Computed values

ordered Hf₀.₅Zr₀.₅O₂ in #7, La(Hf)-V(O) complex, polar orthorhombic phase, Hf and Zr in alternate (001) planes, charge 0, spin 1/2, on the O site with 2 Hf and 1 Zr at a mean 2.11 Å, about C1 symmetry, nucleus: Zr with 6 O at 2.04 to 2.23 Å, with the most spin
functional: r2SCAN on HSE06 geometries
e²qQ/h (⁹¹Zr): -51.2 MHz
Voronoi spin population of the atom: 0.305 electrons

monoclinic ZrO2 in P21/c, La on Zr's site next to Nb on Zr's site, charge -1, spin 1/2, about C1 symmetry, nucleus: Zr with 7 O at 2.06 to 2.27 Å, 3.4 Å from the atom with the most spin
functional: DD-PBE0 on HSE06 geometries
remark: not checked against measurements
e²qQ/h (⁹¹Zr): -23.6 MHz